{"formula": "gaseous BMe2Br⁺", "case": "doublet, cation of: bromodimethylborane", "xc": "ωB97X-D3(BJ)", "center-to-ligand d_min(B–C) [Å]": 1.527, "maximum centre-to-ligand B–C distance [Å]": 1.624, "boron–bromine distance [Å]": 1.902, "minimum bond angle θ(Br–B–C) [deg]": 100, "widest angle at boron between B–Br and B–C bonds [deg]": 130, "C–B–C angle [deg]": 130}
{"formula": "gaseous BMe2(iPr)", "xc": "PBE0-D3(BJ)", "minimum B-C distance from the central atom to a ligand [Å]": 1.567, "r_max(B–C), central atom to ligand [Å]": 1.578, "q_IAO of the central B [e]": 0.39, "central-atom B charge from Bader charge analysis [e]": 1.99}